At the DFT-HSE06 level, the (100) surface plane of Pd-Cu-Al compound Pd2CuAl (No. 139) (film thickness 10.0 Å) shows a N(E) within ~0.2 eV of EF of 0.262 states/eV per atom.
According to HSE12s, the (010) surface plane of Sr-Ca-Au compound Sr2CaAu (No. 62) (film thickness 15.5 Å) has a N(E) within ~0.2 eV of EF of 0.818 states/eV per atom.
According to DFT-r2SCAN, the neutral V_Sr defect in Sr-Ca-Pt-Ga compound Sr2CaPt4Ga3 (No. 115) (30 atoms/cell) has a N(E) within ~0.4 eV of EF of 0.439 states/eV per atom.
At the DFT-HSE06 level, the Li-Ti-Pt-Ga compound LiTiPtGa (No. 129) shows a calculated Eg of 0.0 eV.
According to HSE06+D3(BJ), the Cl_Se defect (site 2 of 3) in Pd3NiSe8 (palladium nickel selenide) (No. 12) (1/24 substitution) has an energy of substitution of 0.1 eV.
At the DFT-r2SCAN level, the Au_Cd defect in alpha-Cs2CdI4 (No. 11) (1/4 substitution) shows a lattice constant a of 8.055 angstrom, a unit-cell parameter b of 8.213 angstrom, a lattice constant c of 11.12 angstrom, an avg. dopant–NN distance (4 neighbors) of 2.761 angstrom and a per-atom volume change ΔV/V0 of -2.402 %.
According to DFT-HSE06, a (001) surface slab of Ba-Ca-Sn compound BaCaSn (about 10 Å thick, with strontium in place of the outermost barium) has an ionisation energy of 2.8 eV.
According to DFT-HSE06, Ta2CuPtPd12 (I4/mmm) has a formation energy per atom of -0.4 eV atom⁻¹.